Calculations on the recoil ejection of HfS from the surface of monoclinic HfO<sub>2</sub>(-111), initially bare, with O replaced by S at 5.3 per nm² (kick along the outward normal to the group HfS as a whole with ligands that it shared with its neighbours, which has 3 Hf-O, 2 Hf-S and 1 S-Hf bonds to the surface and whose Hf lies 1.44 Å below the highest atom, 1.31 nm² cell at 0 K, one trajectory after a recoil of 19.02 eV) with r2SCAN molecular dynamics (remark: may be off, as the trajectory didn't conserve energy well) yield a polar angle of the HfS<sub>2</sub> flight direction upon escape from the surface of 39 degrees, an E<sub>trans</sub>,∥(HfS<sub>2</sub>) on clearing the surface of 0.46 eV, an internal (rotational + vibrational) kinetic energy of the ejected HfS<sub>2</sub> as it comes clear of 0.82 eV, a slab KE as the HfS<sub>2</sub> fragment clears the surface of 2.98 eV and a max. displacement in the slab as the HfS<sub>2</sub> group gets clear of 1.20 angstrom.